Calculated properties

Crystal	Space group	Case	Theory	Remark	Result
TaS2	-	sheet, under +1% of biaxial strain in its plane	PBEsol	doubtful	DOS near E<sub>F</sub> (about ±0.4 eV) 0.618 states/eV per atom
NiPO3	C2/m	neutral H interstitial, 30-atom cell, from the pure elements	rev-vdW-DF2	not the ground state	formation energy -0.96 eV
(1 0 0) orthorhombic LiP<sub>5</sub> surface	Pna2<sub>1</sub>	15.8 Å film	PBE	doubtful: the cells may differ in a second way, such as a distortion that only some of them made, so their differences needn't come from the stated change	surface energy 0.64 J/m^2
(1 1 0) cubic MnPtSb surface	F-43m	8.7 Å film	PBEsol	-	work function 4.55 eV
Mg2CdO3	P-3m1	P substituting for O (next to 3 Cd and 3 Mg), 1 in 12	PBEsol	doubtful	calculated largest energy gap near the Fermi level 0.634 eV
cubic ordered Hf<sub>0.75</sub>Ti<sub>0.25</sub>N	Pm-3m	neutral hafnium-on-titanium antisite defect (Hf<sub>Ti</sub>), 32-atom cell	LDA	-	DOS near E<sub>F</sub> (about ±0.4 eV) 0.326 states/eV per atom
AlInS3	R3c	-	revPBE	doubtful: it includes the strain energy of another functional's geometry	formation energy -0.66 eV/atom
monoclinic ordered W<sub>0.25</sub>Mo<sub>0.75</sub>SSe	Cm	neutral sulfur monovacancy (V<sub>S</sub>) (site 3 of 4), 24-atom cell, from the pure elements	optB88-vdW	doubtful: it includes the strain energy of another functional's geometry	formation energy 3.13 eV
(1 0 0) tetragonal FeGeTe<sub>4</sub>Tl<sub>2</sub> surface	I-42m	12.3 Å film	PBEsol	-	largest atomic spin magnetic moment 3.129 μB
orthorhombic ordered AlP<sub>0.4</sub>As<sub>0.4</sub>Sb<sub>0.2</sub>	Imm2	silicon substitutional on phosphorus (Si<sub>P</sub>) (site 1 of 2), 1 in 6	r2SCAN	-	lattice parameter a 4.001 Å; unit-cell edge length b 4.010 Å; lattice parameter c 28.98 Å; average nearest-neighbor distance at the 4-coordinate dopant site 2.418 Å; ΔV/V (per-atom volumes) 0.771 %
monoclinic N<sub>3</sub>TiZr<sub>2</sub>	P2/m	-	PBE	-	DOS near E<sub>F</sub> (about ±0.4 eV) 0.394 states/eV per atom
(10-10) rhombohedral COTi<sub>2</sub> surface	R-3m	3.5 Å film	PBEsol	-	surface energy 2.63 J/m^2